Ru_1 on Pd(111); PBEsol; shortest distance to an Pd atom at the most stable adsorption site: 2.43 Å; perpendicular height over the clean surface's highest atom, in the most favorable site: 1.76 Å; atoms-in-molecules (AIM) charge at the lowest-energy site: 0.35 e; adatom local spin magnetic moment, magnitude, by Hirshfeld analysis at the energetically most favourable site: 2.74 μB; energy in the hcp hollow less that in the fcc hollow: -0.012 eV